Computed values

According to hybrid DFT (HSE06), orthorhombic TlInZnSiTe4 in I222, no. 23 ([100] axis strained uniaxially by +1%) has a lattice parameter a of 6.864 Å, a lattice constant b of 8.485 Å, a c-axis lattice parameter of 8.539 Å, a density of 6.165 g/cm³, a mean nearest-neighbour distance of 2.778 Å and a minimum first-shell distance around Zn of 2.700 Å.